When YRu3AlSn in P-6m2 is calculated with PBEsol, the density of states within about 0.4 eV of the Fermi level is 1.149 states/eV per atom.